First-principles data

the In0.5Ga0.5As(110) surface carrying 2.7 adsorbed chlorine atoms per nm², with no adsorbates beforehand (1.46 nm² cell) was studied in r2SCAN+rVV10 (remark: a rebuilt layer, which a real surface needn't reach; from a provisional projection; the alloy is an ordered stand-in), where its mean ICOHP of the intact back bonds to As before the modification (surface In bonded to 1 Cl of the added atoms) equals -4.23 eV and its mean ICOHP of the intact back bonds to As after the modification (surface In bonded to 1 Cl of the added atoms) equals -4.60 eV.